Simulation summary

We ran a learned potential, harmonic, on a structure that the potential relaxed and DFT didn't on N₄Sc₃Ta in P6₃/mmc, hexagonal and found that its lowest optical phonon at Γ (negative if imaginary) by a learned potential is 67 cm⁻¹, its highest phonon at Γ without the LO shift by a learned potential is 695 cm⁻¹, its lowest phonon among the waves that double the cell (negative if imaginary) by a learned potential is 41 cm⁻¹, its most imaginary phonon (negative, or 0 if there is none) by a learned potential is 0 cm⁻¹, its top of the phonon spectrum by a learned potential is 695 cm⁻¹ and its mean phonon frequency by a learned potential is 409 cm⁻¹.
When CaO₆Sb₂ in P3̄1m, trigonal is calculated with a learned potential, harmonic, on a structure that the potential relaxed and DFT didn't, the lowest optical phonon at Γ (negative if imaginary) by a learned potential is 143 cm⁻¹, the highest phonon at Γ without the LO shift by a learned potential is 690 cm⁻¹, the lowest phonon among the waves that double the cell (negative if imaginary) by a learned potential is 72 cm⁻¹, the most imaginary phonon (negative, or 0 if there is none) by a learned potential is 0 cm⁻¹, the top of the phonon spectrum by a learned potential is 770 cm⁻¹ and the mean phonon frequency by a learned potential is 404 cm⁻¹.
When Ca4Bi2O in I4/mmm (element: O) is calculated with a learned potential, harmonic, on a structure that the potential relaxed and DFT didn't, the lowest optical phonon at Γ (negative if imaginary) by a learned potential is 64 cm⁻¹, the highest phonon at Γ without the LO shift by a learned potential is 345 cm⁻¹, the lowest phonon among the waves that double the cell (negative if imaginary) by a learned potential is 33 cm⁻¹, the most imaginary phonon (negative, or 0 if there is none) by a learned potential is 0 cm⁻¹, the top of the phonon spectrum by a learned potential is 415 cm⁻¹ and the mean phonon frequency by a learned potential is 166 cm⁻¹.
When ordered AgIn₀.₅Al₀.₅Se₂ in I4̄, tetragonal is calculated with a learned potential, harmonic, on a structure that the potential relaxed and DFT didn't, the lowest optical phonon at Γ (negative if imaginary) by a learned potential is 25 cm⁻¹, the highest phonon at Γ without the LO shift by a learned potential is 362 cm⁻¹, the lowest phonon among the waves that double the cell (negative if imaginary) by a learned potential is 24 cm⁻¹, the most imaginary phonon (negative, or 0 if there is none) by a learned potential is 0 cm⁻¹, the top of the phonon spectrum by a learned potential is 382 cm⁻¹ and the mean phonon frequency by a learned potential is 153 cm⁻¹.
We ran a learned potential, harmonic, on a structure that the potential relaxed and DFT didn't on PbS2 in R-3m and found that its lowest optical phonon at Γ (negative if imaginary) by a learned potential is 20 cm⁻¹, its highest phonon at Γ without the LO shift by a learned potential is 295 cm⁻¹, its lowest phonon among the waves that double the cell (negative if imaginary) by a learned potential is 12 cm⁻¹, its most imaginary phonon (negative, or 0 if there is none) by a learned potential is 0 cm⁻¹, its top of the phonon spectrum by a learned potential is 297 cm⁻¹ and its mean phonon frequency by a learned potential is 174 cm⁻¹.
When Au₁₃Ba in Fm3̄c, cubic (element: Ba) is calculated with a learned potential, harmonic, on a structure that the potential relaxed and DFT didn't, the lowest optical phonon at Γ (negative if imaginary) by a learned potential is 41 cm⁻¹, the highest phonon at Γ without the LO shift by a learned potential is 169 cm⁻¹, the lowest phonon among the waves that double the cell (negative if imaginary) by a learned potential is 24 cm⁻¹, the most imaginary phonon (negative, or 0 if there is none) by a learned potential is 0 cm⁻¹, the top of the phonon spectrum by a learned potential is 170 cm⁻¹ and the mean phonon frequency by a learned potential is 92 cm⁻¹.
We ran a learned potential, harmonic, on a structure that the potential relaxed and DFT didn't on brownmillerite Sr2In2O5 in Ima2 and found that its lowest optical phonon at Γ (negative if imaginary) by a learned potential is 85 cm⁻¹, its highest phonon at Γ without the LO shift by a learned potential is 717 cm⁻¹, its lowest phonon among the waves that double the cell (negative if imaginary) by a learned potential is 51 cm⁻¹, its most imaginary phonon (negative, or 0 if there is none) by a learned potential is 0 cm⁻¹, its top of the phonon spectrum by a learned potential is 717 cm⁻¹ and its mean phonon frequency by a learned potential is 284 cm⁻¹.
We ran a learned potential, harmonic, on a structure that the potential relaxed and DFT didn't on O₄PbZr in P2/c, monoclinic and found that its lowest optical phonon at Γ (negative if imaginary) by a learned potential is 102 cm⁻¹, its highest phonon at Γ without the LO shift by a learned potential is 725 cm⁻¹, its lowest phonon among the waves that double the cell (negative if imaginary) by a learned potential is 60 cm⁻¹, its most imaginary phonon (negative, or 0 if there is none) by a learned potential is 0 cm⁻¹, its top of the phonon spectrum by a learned potential is 763 cm⁻¹ and its mean phonon frequency by a learned potential is 344 cm⁻¹.
When BHf₄N₃ in Pm3̄m, cubic is calculated with a learned potential, harmonic, on a structure that the potential relaxed and DFT didn't, the lowest optical phonon at Γ (negative if imaginary) by a learned potential is 151 cm⁻¹, the highest phonon at Γ without the LO shift by a learned potential is 637 cm⁻¹, the lowest phonon among the waves that double the cell (negative if imaginary) by a learned potential is 88 cm⁻¹, the most imaginary phonon (negative, or 0 if there is none) by a learned potential is 0 cm⁻¹, the top of the phonon spectrum by a learned potential is 703 cm⁻¹ and the mean phonon frequency by a learned potential is 342 cm⁻¹.
We ran a learned potential, harmonic, on a structure that the potential relaxed and DFT didn't on Ge4Se3S in Pmn21 and found that its lowest optical phonon at Γ (negative if imaginary) by a learned potential is -67 cm⁻¹, its highest phonon at Γ without the LO shift by a learned potential is 218 cm⁻¹, its lowest phonon among the waves that double the cell (negative if imaginary) by a learned potential is -45 cm⁻¹, its most imaginary phonon (negative, or 0 if there is none) by a learned potential is -67 cm⁻¹ and its top of the phonon spectrum by a learned potential is 265 cm⁻¹.
We ran a learned potential, harmonic, on a structure that the potential relaxed and DFT didn't on BaC₂O₆Rb₂ in R3̄m, rhombohedral and found that its lowest optical phonon at Γ (negative if imaginary) by a learned potential is 75 cm⁻¹, its highest phonon at Γ without the LO shift by a learned potential is 1427 cm⁻¹, its lowest phonon among the waves that double the cell (negative if imaginary) by a learned potential is 41 cm⁻¹, its most imaginary phonon (negative, or 0 if there is none) by a learned potential is 0 cm⁻¹, its top of the phonon spectrum by a learned potential is 1548 cm⁻¹ and its mean phonon frequency by a learned potential is 461 cm⁻¹.
We ran a learned potential, harmonic, on a structure that the potential relaxed and DFT didn't on Al₂O₅V in Cmcm, orthorhombic and found that its lowest optical phonon at Γ (negative if imaginary) by a learned potential is 142 cm⁻¹, its highest phonon at Γ without the LO shift by a learned potential is 940 cm⁻¹, its lowest phonon among the waves that double the cell (negative if imaginary) by a learned potential is 85 cm⁻¹, its most imaginary phonon (negative, or 0 if there is none) by a learned potential is 0 cm⁻¹, its top of the phonon spectrum by a learned potential is 948 cm⁻¹ and its mean phonon frequency by a learned potential is 465 cm⁻¹.
When DyO₆SbTi in P312, trigonal is calculated with a learned potential, harmonic, on a structure that the potential relaxed and DFT didn't, the lowest optical phonon at Γ (negative if imaginary) by a learned potential is 106 cm⁻¹, the highest phonon at Γ without the LO shift by a learned potential is 704 cm⁻¹, the lowest phonon among the waves that double the cell (negative if imaginary) by a learned potential is 42 cm⁻¹, the most imaginary phonon (negative, or 0 if there is none) by a learned potential is 0 cm⁻¹, the top of the phonon spectrum by a learned potential is 751 cm⁻¹ and the mean phonon frequency by a learned potential is 382 cm⁻¹.
We ran a learned potential, harmonic, on a structure that the potential relaxed and DFT didn't on Ga₂Ir in Fm3̄m, cubic and found that its lowest optical phonon at Γ (negative if imaginary) by a learned potential is 170 cm⁻¹, its highest phonon at Γ without the LO shift by a learned potential is 194 cm⁻¹, its lowest phonon among the waves that double the cell (negative if imaginary) by a learned potential is 36 cm⁻¹, its most imaginary phonon (negative, or 0 if there is none) by a learned potential is 0 cm⁻¹, its top of the phonon spectrum by a learned potential is 216 cm⁻¹ and its mean phonon frequency by a learned potential is 141 cm⁻¹.
When Ag₃MgY₂ in P3̄m1, trigonal (at: M) is calculated with a learned potential, harmonic, on a structure that the potential relaxed and DFT didn't, the lowest optical phonon at Γ (negative if imaginary) by a learned potential is 30 cm⁻¹, the highest phonon at Γ without the LO shift by a learned potential is 199 cm⁻¹, the lowest phonon among the waves that double the cell (negative if imaginary) by a learned potential is 17 cm⁻¹, the most imaginary phonon (negative, or 0 if there is none) by a learned potential is 0 cm⁻¹, the top of the phonon spectrum by a learned potential is 201 cm⁻¹ and the mean phonon frequency by a learned potential is 112 cm⁻¹.
When CuLaOTe in P4/nmm, tetragonal (element: Cu) is calculated with a learned potential, harmonic, on a structure that the potential relaxed and DFT didn't, the lowest optical phonon at Γ (negative if imaginary) by a learned potential is 44 cm⁻¹, the highest phonon at Γ without the LO shift by a learned potential is 428 cm⁻¹, the lowest phonon among the waves that double the cell (negative if imaginary) by a learned potential is 16 cm⁻¹, the most imaginary phonon (negative, or 0 if there is none) by a learned potential is 0 cm⁻¹, the top of the phonon spectrum by a learned potential is 512 cm⁻¹ and the mean phonon frequency by a learned potential is 179 cm⁻¹.
We ran a learned potential, harmonic, on a structure that the potential relaxed and DFT didn't on BC₂Y₂ in I4/mmm, tetragonal and found that its lowest optical phonon at Γ (negative if imaginary) by a learned potential is 144 cm⁻¹, its highest phonon at Γ without the LO shift by a learned potential is 1267 cm⁻¹, its lowest phonon among the waves that double the cell (negative if imaginary) by a learned potential is 32 cm⁻¹, its most imaginary phonon (negative, or 0 if there is none) by a learned potential is 0 cm⁻¹, its top of the phonon spectrum by a learned potential is 1285 cm⁻¹ and its mean phonon frequency by a learned potential is 404 cm⁻¹.
We ran a learned potential, harmonic, on a structure that the potential relaxed and DFT didn't on NaS₈Sn₄ in C2/m, monoclinic and found that its lowest optical phonon at Γ (negative if imaginary) by a learned potential is 67 cm⁻¹, its highest phonon at Γ without the LO shift by a learned potential is 337 cm⁻¹, its lowest phonon among the waves that double the cell (negative if imaginary) by a learned potential is 19 cm⁻¹ and its top of the phonon spectrum by a learned potential is 351 cm⁻¹.
We ran a learned potential, harmonic, on a structure that the potential relaxed and DFT didn't on Ag₃PS₄ in Pmn2₁, orthorhombic and found that its lowest optical phonon at Γ (negative if imaginary) by a learned potential is 26 cm⁻¹, its highest phonon at Γ without the LO shift by a learned potential is 566 cm⁻¹, its lowest phonon among the waves that double the cell (negative if imaginary) by a learned potential is -4 cm⁻¹ and its top of the phonon spectrum by a learned potential is 578 cm⁻¹.
We ran a learned potential, harmonic, on a structure that the potential relaxed and DFT didn't on HISSr in Pnma, orthorhombic and found that its lowest optical phonon at Γ (negative if imaginary) by a learned potential is 32 cm⁻¹, its highest phonon at Γ without the LO shift by a learned potential is 2697 cm⁻¹, its lowest phonon among the waves that double the cell (negative if imaginary) by a learned potential is 18 cm⁻¹, its most imaginary phonon (negative, or 0 if there is none) by a learned potential is 0 cm⁻¹, its top of the phonon spectrum by a learned potential is 2697 cm⁻¹ and its mean phonon frequency by a learned potential is 368 cm⁻¹.
We ran a learned potential, harmonic, on a structure that the potential relaxed and DFT didn't on ClDyO₃Sn in C2/m, monoclinic and found that its lowest optical phonon at Γ (negative if imaginary) by a learned potential is 78 cm⁻¹, its highest phonon at Γ without the LO shift by a learned potential is 738 cm⁻¹, its lowest phonon among the waves that double the cell (negative if imaginary) by a learned potential is 29 cm⁻¹, its most imaginary phonon (negative, or 0 if there is none) by a learned potential is 0 cm⁻¹, its top of the phonon spectrum by a learned potential is 747 cm⁻¹ and its mean phonon frequency by a learned potential is 313 cm⁻¹.
We ran a learned potential, harmonic, on a structure that the potential relaxed and DFT didn't on FeLi₄O₇Si₂ in Cc, monoclinic and found that its lowest optical phonon at Γ (negative if imaginary) by a learned potential is 105 cm⁻¹, its highest phonon at Γ without the LO shift by a learned potential is 1025 cm⁻¹, its lowest phonon among the waves that double the cell (negative if imaginary) by a learned potential is 75 cm⁻¹, its most imaginary phonon (negative, or 0 if there is none) by a learned potential is 0 cm⁻¹, its top of the phonon spectrum by a learned potential is 1064 cm⁻¹ and its mean phonon frequency by a learned potential is 469 cm⁻¹.
We ran a learned potential, harmonic, on a structure that the potential relaxed and DFT didn't on SSeSi in P2₁/c, monoclinic and found that its lowest optical phonon at Γ (negative if imaginary) by a learned potential is 58 cm⁻¹, its highest phonon at Γ without the LO shift by a learned potential is 601 cm⁻¹, its lowest phonon among the waves that double the cell (negative if imaginary) by a learned potential is 25 cm⁻¹, its most imaginary phonon (negative, or 0 if there is none) by a learned potential is 0 cm⁻¹, its top of the phonon spectrum by a learned potential is 610 cm⁻¹ and its mean phonon frequency by a learned potential is 269 cm⁻¹.
We ran a learned potential, harmonic, on a structure that the potential relaxed and DFT didn't on As₂Ba in Pc, monoclinic and found that its lowest optical phonon at Γ (negative if imaginary) by a learned potential is 34 cm⁻¹, its highest phonon at Γ without the LO shift by a learned potential is 249 cm⁻¹, its lowest phonon among the waves that double the cell (negative if imaginary) by a learned potential is 22 cm⁻¹, its most imaginary phonon (negative, or 0 if there is none) by a learned potential is 0 cm⁻¹, its top of the phonon spectrum by a learned potential is 249 cm⁻¹ and its mean phonon frequency by a learned potential is 121 cm⁻¹.